## ZnInGaO4 (indium gallium zinc oxide) (No. 160), As replacing In (AsIn), ordered model, neutral
PBEsol (partly with r²SCAN force constants) + T-matrix results
remark: not checked against measurements; the real, disordered material conducts heat much less well
resonance frequency for phonon scattering: 1.8 THz

## gaseous CH3CCN(CH3)CH3, 10 Pa in 100 Pa of N2
unimolecular rate theory on ωB97M-V//PBE0-D3(BJ) results
remark: this method missed its lab check on main-group rates; faster routes may be missing
log10 of an upper bound on the total one-step unimolecular decomposition rate in s⁻¹ at 100 °C: -19.2
log10 of an upper bound on the total one-step unimolecular decomposition rate in s⁻¹ at 200 °C: -11.1
log10 of an upper bound on the total one-step unimolecular decomposition rate in s⁻¹ at 300 °C: -5.8
log10 of an upper bound on the total one-step unimolecular decomposition rate in s⁻¹ at 400 °C: -2.1
temperature at which the maximum estimate of the total one-step unimolecular dissociation rate reaches 0.01 s⁻¹: 405 °C

## amorphous SiO2 with 4.1 OH per nm², carrying the product of O-H* + Mo(C6H6)2 → O-Mo(C6H6)(C6H6·H)*, H2 adsorbed, 1.45 nm² cell
r²SCAN+rVV10 results
remark: one patch of a glass that a learned potential made; the precursor's own reaction is doubtful; the slab has a lower form
Δμ_z of the cell on adsorption, with z along the outward normal and positive meaning positive end outward: 0.01 e Å
ZPE correction to the adsorption energy: 0.07 eV
harmonic entropy change of adsorption, ΔS_ads(250 °C, 1 bar): -81 J/(mol K)

## SiCl2(ad) → SiCl(ad) + Cl(ad) on Ni/Si-terminated NiSi(111) precovered with 13.0 × 10¹⁴ Si atoms/cm², 1.16 nm² cell
RPBE//rev-vdW-DF2 results
remark: not checked against measurements
surface reaction energy ΔE, each adsorbate in its own cell: -0.16 eV

## reaction Rh(CH2CHCH2)* + H* → Rh* + CH3CHCH2* on Rh(211)
RPBE//rev-vdW-DF2 results
activation energy relative to the separately adsorbed reactants: 0.55 eV

## β-Si3N4(0001) with 6.0 NH2 and 6.0 NH per nm², band of the rock of CH2 bonded to C and N (mixed with the rock of CH3 bonded to C; rock of NH2 bonded to Si; the lower in wavenumber of 2 such; one mode per cell) at the reacting site after the step N-H* + Hf(NEtMe)4 → N-Hf(NEtMe)3* + HNEtMe, 1.5 nm² cell
r²SCAN+rVV10 results
remark: not checked against measurements; the product may have lower forms
integrated IR absorption intensity per cell, polarised along the surface normal: 0.2 km/mol

## diamond(100)-(2×1), with one H on each dimer atom, band of the C-H stretch of CH bonded to three C (mixed with the motion of the slab's own bonds; 16 modes per cell), 1.0 nm² cell
r²SCAN+rVV10 results
bond length averaged over the stretching bonds: 1.097 Å
axial component of the bond's Cartesian interatomic force constant: 28.9 eV/Å²

## 4-atom Au cluster on Ru(0001), with a full layer of H in fcc hollows, lowest heaped or upright form
r²SCAN+rVV10 results
r_min(Au-Au) within the cluster: 2.68 Å
shortest distance to a surface H atom: 1.92 Å
overall charge state of the cluster from Bader charge analysis: -0.16 e
net Hirshfeld spin moment of the cluster: 0.0 μB
adhesion energy relative to the free cluster frozen in its supported geometry (positive = bound): 5.95 eV